Simulation summary

Compound, Method, Remark, Result
Al₃Sc(111)/NaCl(110), r2SCAN+rVV10, this method failed a lab check: a work of adhesion's change between two substrates, work of separation 0.390 J/m²; work of adhesion (at most twice the metal's surface energy) 0.394 J/m²; contact angle 138 degrees
InSe(0001) [P6̄m2] covered by PtSi(101) [Pnma], r2SCAN+rVV10, -, shortest distance across 2.67 Å; interface dipole 0.420 eV
Y₂SiO₅(111̄) [C2/c] covered by TeO₂(100) [P4₁2₁2], r2SCAN+rVV10, -, work of separation 1.10 J/m²; shortest distance across 1.95 Å; interface dipole 1.13 eV
HfGeO₄(001) [I4₁/a] covered by NiGe(001) [Pnma], r2SCAN+rVV10, this method failed a lab check: work of separation, work of separation 0.727 J/m²
"LaGa₂(101̄1) [P6/mmm] covered by Sn(110) [I4₁/amd], lattice match 2", r2SCAN+rVV10, -, work of separation 1.62 J/m²; shortest distance across 2.75 Å; contact potential 0.759 eV
CaF₂(110) [Fm3̄m] covered by SrTiO₃(110) [Pm3̄m], r2SCAN+rVV10, -, work of separation 0.938 J/m²; shortest distance across 2.25 Å; interface dipole 1.68 eV
AlP(110) [F4̄3m] covered by MoSi₂(001) [I4/mmm], r2SCAN+rVV10, -, shortest distance across 2.30 Å; interface dipole -0.281 eV
Fm-3m LaTe(100) on Fm-3m CeO2(111), r2SCAN+rVV10, this method failed a lab check: work of separation, work of separation 1.74 J/m²